Task: estimate the PET-MAD, by classical dynamics at 300 K result for Ca3Ag2Ga9 (Immm) (temperature: 1200).
Answer: linear expansion coefficient α at 300 K from uMLIP molecular dynamics 24.7 ppm/K

Q: What does PET-MAD, by classical dynamics at 300 K give for AlB2-type VB2 (P6/mmm) (temperature: 1600)?
A: The linear expansion coefficient α at 300 K from uMLIP molecular dynamics is 11.1 ppm/K.

Q: What does PET-MAD, by classical dynamics at 300 K give for VOsIrZn (F-43m) (temperature: 1600)?
A: The linear expansion coefficient α at 300 K from uMLIP molecular dynamics is 8.7 ppm/K.

Task: estimate the PET-OMat, by classical dynamics at 300 K result for Sc₂Co₃Ga (P6₃/mmc) (temperature: 1600).
Answer: linear expansion coefficient α at 300 K from uMLIP molecular dynamics 15.1 ppm/K

Q: What does PET-OMat, by classical dynamics at 300 K give for Mn₂ThU₇N₁₆ (Amm2) (temperature: 1200)?
A: The linear expansion coefficient α at 300 K from uMLIP molecular dynamics is 12.3 ppm/K.

Task: estimate the PET-MAD, by classical dynamics at 300 K result for Zr6SiSb2 (P-62m) (temperature: 1800).
Answer: linear expansion coefficient α at 300 K from uMLIP molecular dynamics 6.0 ppm/K

Q: What does PET-MAD, by classical dynamics at 300 K give for SrZnSi (P6₃/mmc) (temperature: 1600)?
A: The linear expansion coefficient α at 300 K from uMLIP molecular dynamics is 14.0 ppm/K.

Q: What does PET-MAD, by classical dynamics at 300 K give for Ti11Mo5N15 (P4mm) (temperature: 1600)?
A: The linear expansion coefficient α at 300 K from uMLIP molecular dynamics is 9.0 ppm/K.

Q: What does PET-MAD, by classical dynamics at 300 K give for Os2B3 (P63/mmc) (temperature: 1600)?
A: The linear expansion coefficient α at 300 K from uMLIP molecular dynamics is 6.4 ppm/K.

Task: estimate the PET-MAD, by classical dynamics at 300 K result for ReRuAlSi₂ (I4mm) (temperature: 1200).
Answer: linear expansion coefficient α at 300 K from uMLIP molecular dynamics 8.4 ppm/K

Q: What does PET-OMat, by classical dynamics at 300 K give for GdZr7O15F (P1) (temperature: 1000)?
A: The linear expansion coefficient α at 300 K from uMLIP molecular dynamics is 11.3 ppm/K.

Task: estimate the PET-OMat, by classical dynamics at 300 K result for BaThCuZnSi₂ (P3m1) (temperature: 1200).
Answer: linear expansion coefficient α at 300 K from uMLIP molecular dynamics 12.9 ppm/K